First-principles data

| Formula | Case | Method | Remark | Result |
|---|---|---|---|---|
| neutral Cs atom interacting with a neutral La atom in vacuum | lowest electronic state found, interaction energy divided by the bare nuclear Coulomb repulsion | scalar-relativistic r2SCAN | not checked against measurements | φ(r = 0.35 Å) 0.0844; φ(r = 0.4 Å) 0.0664; φ(r = 0.45 Å) 0.0533; φ(r = 0.5 Å) 0.0423; φ(r = 0.6 Å) 0.0278; φ(r = 0.7 Å) 0.0197 |
| neutral Ca atom interacting with a neutral Zr atom in vacuum | lowest electronic state found, interaction energy divided by the bare nuclear Coulomb repulsion | scalar-relativistic r2SCAN | not checked against measurements; r2SCAN's free Zr atom has a configuration that isn't the lowest in CCSD(T) | φ(r = 1.6 Å) 0.00152; φ(r = 1.8 Å) 0.000714; φ(r = 2 Å) 0.000294; φ(r = 2.2 Å) 5.36e-05; φ(r = 2.4 Å) -9.32e-05; φ(r = 2.6 Å) -0.000179 |